Crystal  Space group  Case  Method  Remark  Result
indium gallium zinc oxide InGaZnO4  P2/m, #10  magnesium at the zinc position adjacent to nitrogen at the oxygen position (Mg_Zn–N_O), cation-ordered model, O sublattice site surrounded by 2 Ga + 2 Zn at 1.99 Å on average, spin moment 1 μB at charge +2 and 0 μB at charge +1, higher-energy local minimum at charge +1  HISS + one-dimensional multiphonon theory with HSE06 coupling  one charge is never the lowest (negative U); the pair isn't bound at some charges; other routes probably dominate; such values missed their lab check badly, and real capture can be far faster  direct multiphonon capture cross-section at 300 K (electron capture at charge +2) 4.5e-16 cm²
the reaction SiHCl3* → SiCl3* + H* on Ni/Si-terminated NiSi(111) precovered with 1.7 CH2CHCH2 per nm²  -  1.16 nm² cell  optB88-vdW//rev-vdW-DF2  the same calculation in rev-vdW-DF2 missed its lab check on clean surfaces' barriers; any barrier to entering the layer is left out  energy of the transition state relative to the gas-phase reactant -0.32 eV
SiO2(0001) (α-quartz) slab with a bare, siloxane-closed surface and 7.0 HF per nm² added  -  recoil ejection of H2O from the surface, non-covalently held H2O, kicked as one body along the outward surface normal, O depth 0.60 Å from the topmost atom, 1.44 nm² cell, 0 K  HSE06 on r2SCAN geometries  not checked against measurements  frozen-atom removal energy (to take neutral H2O far away with every atom frozen) 0.71 eV
reaction Zr(CH3)2Cp2* + H* → Zr(CH3)Cp2* + CH4* on Al-terminated D023-ZrAl3(110)  -  -  r2SCAN+rVV10//rev-vdW-DF2  this method puts whole depositions too far uphill  reaction energy (each species adsorbed separately) -0.80 eV
amorphous phase of In-Ga-Zn-O with 3:2:1 cation stoichiometry  -  O atom (bonded to 3 In and 1 Ga at 1.98 to 2.32 Å), pristine, quenched model 7  DFT-r2SCAN  such values missed their lab check; a learned potential made the glass; the sign means little, as η is near 1  quadrupole coupling C_Q of ¹⁷O -2.52 MHz; field-gradient asymmetry η 0.97
tetragonal HfO2  -  cobalt at the hafnium position (Co_Hf)  DFT-r2SCAN  this charge state isn't settled  Bader charge of the Co atom (defect charge +7) 1.74 e; Bader charge of the Co atom (defect charge +6) 1.80 e; Bader charge of the Co atom (defect charge +4) 1.73 e; Bader charge of the Co atom (defect charge -1) 1.69 e; Bader charge of the Co atom (defect charge -2) 1.38 e; Bader charge of the Co atom (defect charge -4) 0.44 e
Tb:HfO2 in the antipolar Pbca phase, 6.25 cation% Tb, with compensating V_O on 1.56% of O sites  -  fully relaxed, single Hf30Tb2O63 SQS  HSE06 on r2SCAN+rVV10 geometries  not checked against measurements; 4f levels left out  theoretical band gap (counting any defect levels) 5.54 eV
gas-phase dissociative attachment (e + Ru(PF3)5 → PF3⁻ + Ru(PF3)4)  -  -  r2SCAN-D4//ωB97X-D3(BJ)  not checked against measurements  thermochemical threshold energy at 0 K 2.08 eV
alpha-quartz GeO2  -  fluorine at the oxygen position adjacent to silicon at the germanium position (F_O–Si_Ge), charge +1, C1 symmetry, local vibrational mode: the highest of 9  DFT-r2SCAN  may lie within the host's longitudinal optical band  share of the mode's kinetic energy (on an O 1.62 Å from the defect's Si, the highest in share of 3 such) 0.29; share of the mode's kinetic energy (on the defect's Si) 0.24; share of the mode's kinetic energy (on an O 1.62 Å from the defect's Si, the 2nd highest in share of 3 such) 0.19; share of the mode's kinetic energy (on an O 1.62 Å from the defect's Si, the 3rd highest in share of 3 such) 0.14; angle of the motion from the c axis (for the defect's Si) 14 degrees
a shorted capacitor of polar (Pca21) Hf0.5Zr0.5O2 (001) between W(110) electrodes  -  8 cation planes thick, ordered alloy, bcc W strained to fit the film, abrupt single-domain model, polarization counted from cubic fluorite, with 1/2 O removed and 1/2 F added for each outermost cation at its top interface, at the bottom electrode  TASK on r2SCAN+rVV10 geometries  the same calculation in r2SCAN+rVV10 missed its lab check; includes any change in the interface's bonding  change in the electron barrier on polarization switching (pointing away from the electrode minus toward it) -0.49 eV
surface step AlH(acac)* → AlH* + acac* on the Pt(111) surface  -  acac: acetylacetonate  optB88-vdW//rev-vdW-DF2  the same calculation in rev-vdW-DF2 missed its lab check; a pose with a barely broken bond is lower; DFT didn't follow the whole path  activation barrier from the adsorbed reactant 1.43 eV
amorphous Si3N4 slab bearing 4.3 NH2 and 4.3 NH per square nanometer of surface  -  band of the wag of NH2 bonded to Si (one mode per cell) at the reacting site before the step N-H* + HfCl4 → N-HfCl3* + HCl, A_cell = 1.2 nm²  DFT-PBEsol  not checked against measurements; one small patch, and a learned potential made the glass  infrared intensity (per cell, field normal to the surface) 27 km/mol
Al-N bond breaking by OH⁻(aq) in AlN modeled as an AlCl2(H2O)-NHAl(OH)2(H2O) cluster  -  hydrolytic pathway, 1 M etchant, 3 added explicit waters  LC-ωPBE-D3(BJ)/SMD//B3LYP-D4  this method missed its lab check; the change with temperature is unreliable; the metal has fewer neighbors than in many solids, so may react far more easily than its film; the metal may hold too few waters; ωB97M-V's barriers on metals are below measured ones; forms with a further bridge, which can be much lower, were left out  log10 of the Eyring rate per bond in s⁻¹ (80 °C, 1 mol/L of etchant) 7.1
the reaction SiHCl3* → SiHCl2* + Cl* on Si-terminated CoSi2(111) precovered with 1.3 iPr-amd per nm²  -  1.49 nm² cell, iPr-amd: N,N'-diisopropylacetamidinate  RPBE//rev-vdW-DF2  not checked against measurements  reaction energy (each species adsorbed separately) 0.19 eV
one adsorbed Os atom on an Cu(100) substrate  -  -  DFT-PBEsol  the same calculation in r2SCAN+rVV10 missed its lab check on barriers  hopping diffusion barrier in the easiest direction 1.146 eV; barrier for exchange with a surface atom 0.594 eV
breaking of the Si-N bond by F⁻(aq) in silicon nitride modeled as the cluster SiF3-N(SiH3)2  -  no added explicit water, 1 mol L⁻¹ etchant, associative reaction path  B3LYP-D4/C-PCM  this method missed its lab check; rough, as its top isn't a saddle; with so few waters the barrier may be far off; ωB97M-V's Si-N barriers are far below those from measured etch rates  Gibbs energy rise at 25 °C (between the two points that set ωB97M-V's barrier) 185.4 kJ/mol